Relaxed structures from a DFT study of atomic H adsorbed on Si-terminated NbSi2(10-12) precovered with 11.7 Si per nm²

They can include metastable forms and reference structures, such as a clean host or a free molecule. Learned potentials proposed many of the starting structures, and made any amorphous part.

A slab (HNb27Si78), relaxed in rev-vdW-DF2 with the first 45 atoms held:
106
Lattice="14.3393 0 0 -4.658 10.7008 0 0 0 25" pbc="T T F"
Si 10.837 1.617 6
Si 6.56 2.243 6.037
Si -0.275 5.184 6
Si 9.787 5.81 6.037
Si 2.952 8.751 6
Si -1.325 9.377 6.037
Si 13.782 0.504 6.487
Si 2.67 4.071 6.487
Si 5.897 7.638 6.487
Nb 8.364 0.541 6.881
Si 4.105 1.081 6.863
Nb 11.592 4.108 6.881
Si 7.332 4.648 6.863
Nb 0.479 7.674 6.881
Si 10.559 8.215 6.863
Nb 0.284 2.986 7.313
Nb 3.511 6.553 7.313
Nb 6.738 10.12 7.313
Nb 1.702 0.082 7.744
Nb 4.929 3.648 7.744
Nb 8.156 7.215 7.744
Si 9.119 3.031 7.763
Si -1.993 6.598 7.763
Si 1.234 10.165 7.763
Si 12.238 1.901 8.138
Si 1.126 5.468 8.138
Si 4.353 9.035 8.138
Si 6.803 2.023 8.588
Si 2.526 2.649 8.626
Si 10.03 5.59 8.588
Si 5.753 6.216 8.626
Si -1.082 9.157 8.588
Si 8.981 9.783 8.626
Si 9.748 0.911 9.076
Si -1.364 4.478 9.076
Si 1.863 8.045 9.076
Nb 4.331 0.947 9.47
Si 0.071 1.487 9.451
Nb 7.558 4.514 9.47
Si 3.298 5.054 9.451
Nb 10.785 8.081 9.47
Si 6.525 8.621 9.451
Nb 10.589 3.393 9.901
Nb -0.523 6.96 9.901
Nb 2.704 10.526 9.901
Nb 12.008 0.494 10.332
Si 5.07 3.43 10.301
Si 8.304 7.012 10.341
Nb 4.102 7.62 10.282
Si -2.805 10.546 10.323
Nb 0.881 4.059 10.354
Si 8.204 2.276 10.73
Si 11.438 5.846 10.745
Si 0.335 9.426 10.675
Si 2.745 2.392 11.136
Si 9.222 9.56 11.145
Si 12.833 3.035 11.19
Si 5.974 5.984 11.191
Si 1.736 6.625 11.154
Si 4.956 10.18 11.218
Si 5.811 1.274 11.614
Si 8.994 4.904 11.674
Si -2.193 8.43 11.664
Nb 0.277 1.348 12.035
Si 10.387 1.86 12.013
Si -0.714 5.481 12.086
Nb 6.726 8.476 12.123
Si 2.575 8.999 12.116
Nb 3.502 4.908 12.153
Nb 3.414 0.202 12.398
Nb 6.571 3.772 12.402
Nb 9.78 7.392 12.485
Si 4.429 7.339 12.79
Si 12.118 0.167 12.937
Nb 0.038 8.056 12.865
Nb 7.994 0.871 12.976
Si 1.317 3.566 12.961
Nb 11.225 4.384 12.989
Si 4.33 2.6 13.096
Si 7.455 6.218 13.272
Si -3.624 9.819 13.332
Si 8.858 3.283 13.635
Si 1.525 6.07 13.581
Si -0.929 3.031 13.742
Si 1.078 10.35 13.655
Si -2.125 6.718 13.758
Si 4.741 9.444 13.991
Si 8.259 8.816 14.337
Si 10.325 1.035 14.364
Si 13.879 0.553 14.541
Si 6.503 2.677 14.684
Si 4.31 5.674 14.694
Si 10.033 6.331 14.741
Si -1.715 9.748 14.733
Si 2.9 3.676 14.926
Si 3.928 1.268 15.08
Si 1.378 8.069 15.063
Si 6.599 5.032 15.159
Si 11.546 2.861 15.335
Si 0.504 4.352 15.317
Si 9.693 4.244 15.646
Si 3.687 7.873 15.552
Si -0.951 7.703 15.669
Si 6.28 0.632 15.827
Si -0.621 2.302 16.247
H 3.902 8.05 17.032

A slab (HNb27Si78), relaxed in rev-vdW-DF2 with the first 45 atoms held:
106
Lattice="14.3393 0 0 -4.658 10.7008 0 0 0 25" pbc="T T F"
Si 10.837 1.617 6
Si 6.56 2.243 6.037
Si -0.275 5.184 6
Si 9.787 5.81 6.037
Si 2.952 8.751 6
Si -1.325 9.377 6.037
Si 13.782 0.504 6.487
Si 2.67 4.071 6.487
Si 5.897 7.638 6.487
Nb 8.364 0.541 6.881
Si 4.105 1.081 6.863
Nb 11.592 4.108 6.881
Si 7.332 4.648 6.863
Nb 0.479 7.674 6.881
Si 10.559 8.215 6.863
Nb 0.284 2.986 7.313
Nb 3.511 6.553 7.313
Nb 6.738 10.12 7.313
Nb 1.702 0.082 7.744
Nb 4.929 3.648 7.744
Nb 8.156 7.215 7.744
Si 9.119 3.031 7.763
Si -1.993 6.598 7.763
Si 1.234 10.165 7.763
Si 12.238 1.901 8.138
Si 1.126 5.468 8.138
Si 4.353 9.035 8.138
Si 6.803 2.023 8.588
Si 2.526 2.649 8.626
Si 10.03 5.59 8.588
Si 5.753 6.216 8.626
Si -1.082 9.157 8.588
Si 8.981 9.783 8.626
Si 9.748 0.911 9.076
Si -1.364 4.478 9.076
Si 1.863 8.045 9.076
Nb 4.331 0.947 9.47
Si 0.071 1.487 9.451
Nb 7.558 4.514 9.47
Si 3.298 5.054 9.451
Nb 10.785 8.081 9.47
Si 6.525 8.621 9.451
Nb 10.589 3.393 9.901
Nb -0.523 6.96 9.901
Nb 2.704 10.526 9.901
Nb 12.002 0.498 10.337
Si 5.075 3.43 10.297
Si 8.31 7.009 10.339
Si -2.804 10.544 10.326
Nb 0.88 4.057 10.352
Nb 4.103 7.63 10.355
Si 8.203 2.283 10.726
Si 11.446 5.842 10.737
Si 0.339 9.424 10.673
Si 2.743 2.382 11.129
Si 9.232 9.564 11.142
Si 12.831 3.029 11.184
Si 5.979 5.981 11.183
Si 1.727 6.619 11.168
Si 4.945 10.192 11.233
Si 5.813 1.271 11.609
Si 8.982 4.911 11.681
Si -2.195 8.424 11.663
Nb 0.278 1.345 12.036
Si 10.382 1.882 12.025
Nb 3.511 4.896 12.116
Si -0.711 5.478 12.08
Nb 6.728 8.478 12.093
Si 2.536 9.041 12.074
Nb 3.432 0.192 12.388
Nb 6.566 3.772 12.408
Nb 9.766 7.397 12.505
Si 12.092 0.198 12.947
Si 4.409 7.331 12.923
Nb 0.026 8.044 12.857
Nb 8 0.877 12.967
Si 1.33 3.558 12.953
Nb 11.222 4.392 12.987
Si 4.327 2.588 13.085
Si 7.413 6.219 13.269
Si -3.593 9.833 13.338
Si 8.866 3.284 13.636
Si 1.562 6.074 13.603
Si 1.087 10.326 13.648
Si -0.924 3.06 13.73
Si -2.085 6.712 13.766
Si 4.914 9.559 13.904
Si 8.35 8.839 14.172
Si 10.34 1.06 14.415
Si 13.891 0.59 14.504
Si 4.371 5.543 14.633
Si 6.5 2.641 14.672
Si 10.119 6.301 14.726
Si -1.704 9.727 14.749
Si 2.887 3.615 14.938
Si 1.454 8.066 15.032
Si 3.948 1.241 15.071
Si 6.648 4.985 15.181
Si 11.558 2.891 15.339
Si 0.519 4.356 15.31
Si 3.821 7.886 15.311
H 7.93 8.585 15.596
Si 9.688 4.246 15.652
Si -0.87 7.693 15.669
Si 6.307 0.587 15.813
Si -0.615 2.319 16.247

A slab (HNb27Si78), relaxed in rev-vdW-DF2 with the first 45 atoms held:
106
Lattice="14.3393 0 0 -4.658 10.7008 0 0 0 25" pbc="T T F"
Si 10.837 1.617 6
Si 6.56 2.243 6.037
Si -0.275 5.184 6
Si 9.787 5.81 6.037
Si 2.952 8.751 6
Si -1.325 9.377 6.037
Si 13.782 0.504 6.487
Si 2.67 4.071 6.487
Si 5.897 7.638 6.487
Nb 8.364 0.541 6.881
Si 4.105 1.081 6.863
Nb 11.592 4.108 6.881
Si 7.332 4.648 6.863
Nb 0.479 7.674 6.881
Si 10.559 8.215 6.863
Nb 0.284 2.986 7.313
Nb 3.511 6.553 7.313
Nb 6.738 10.12 7.313
Nb 1.702 0.082 7.744
Nb 4.929 3.648 7.744
Nb 8.156 7.215 7.744
Si 9.119 3.031 7.763
Si -1.993 6.598 7.763
Si 1.234 10.165 7.763
Si 12.238 1.901 8.138
Si 1.126 5.468 8.138
Si 4.353 9.035 8.138
Si 6.803 2.023 8.588
Si 2.526 2.649 8.626
Si 10.03 5.59 8.588
Si 5.753 6.216 8.626
Si -1.082 9.157 8.588
Si 8.981 9.783 8.626
Si 9.748 0.911 9.076
Si -1.364 4.478 9.076
Si 1.863 8.045 9.076
Nb 4.331 0.947 9.47
Si 0.071 1.487 9.451
Nb 7.558 4.514 9.47
Si 3.298 5.054 9.451
Nb 10.785 8.081 9.47
Si 6.525 8.621 9.451
Nb 10.589 3.393 9.901
Nb -0.523 6.96 9.901
Nb 2.704 10.526 9.901
Nb 12.01 0.484 10.329
Si 5.071 3.429 10.296
Nb 0.879 4.054 10.348
Si 8.307 7.011 10.348
Si -2.81 10.539 10.329
Nb 4.102 7.627 10.35
Si 8.194 2.283 10.728
Si 11.449 5.842 10.736
Si 0.329 9.429 10.67
Si 2.736 2.381 11.131
Si 12.835 3.019 11.191
Si 5.97 5.982 11.191
Si 1.724 6.615 11.161
Si 9.234 9.545 11.166
Si 4.944 10.185 11.221
Si 5.808 1.267 11.612
Si 8.997 4.908 11.689
Si -2.198 8.417 11.67
Nb 0.279 1.333 12.038
Si 10.39 1.861 11.951
Nb 3.503 4.902 12.123
Si -0.715 5.476 12.094
Nb 6.722 8.482 12.139
Si 2.521 9.041 12.071
Nb 3.418 0.196 12.395
Nb 6.56 3.771 12.404
Nb 9.783 7.379 12.507
Nb 0.031 8.048 12.843
Si 12.114 0.188 12.939
Nb 11.257 4.365 12.926
Si 4.396 7.348 12.924
Nb 7.994 0.898 12.981
Si 1.321 3.548 12.953
Si 4.32 2.594 13.084
Si 7.413 6.214 13.253
Si -3.622 9.812 13.359
Si 1.524 6.048 13.588
Si -0.918 3.036 13.748
Si 8.842 3.375 13.677
Si -2.19 6.725 13.733
Si 1.087 10.324 13.655
Si 4.879 9.612 13.859
Si 10.358 1.306 14.314
Si 8.207 8.676 14.368
Si 13.835 0.532 14.558
Si 4.345 5.567 14.649
Si 6.474 2.656 14.68
Si -1.675 9.703 14.712
Si 2.894 3.613 14.942
Si 1.431 8.02 15.018
Si 3.938 1.245 15.071
Si 9.884 6.86 15.058
Si 6.628 5.002 15.172
Si 0.539 4.338 15.324
Si 3.815 7.924 15.315
Si 11.535 3.088 15.38
Si 9.706 4.535 15.544
Si -0.901 7.643 15.622
Si 6.295 0.602 15.817
Si -0.645 2.346 16.241
H 10.429 7.591 16.255
